Calculated properties

Q: What does DFT (r2SCAN) give for MgZnO2 (Pmc21) with 6.25% of the Mg sites occupied by Ta (1.3×10²¹ cm⁻³) (ordered alloy, periodic array of neutral dopants, at the undoped r2SCAN lattice, site symmetry 1) (remark: not checked against measurements; another form is close in energy, and other methods may prefer it)?
A: The relaxed-cell strain along a is 0.752 %, the relaxed-cell strain along b is 1.064 %, the lattice strain Δc/c₀ at zero stress is -0.182 %, the fractional lattice constant change divided by dopant number density is 4.11 Å^3 and the calculated lattice-strain component of ΔE_g upon doping is -0.042 eV.